Q: What does PBEsol give for MgCdSnGeO6 [R3]?
A: The static dielectric constant κ is 14.

Task: estimate the PBE result for monoclinic sodium orthoantimonate [P2/c].
Answer: static dielectric constant κ 12

Task: estimate the PBEsol result for rhombohedral Na₄TlCl₄Br [R3̄m].
Answer: static dielectric constant κ 8

Q: What does PBE give for cubic Al₃BN₄ [P4̄3m]?
A: The static dielectric constant κ is 10.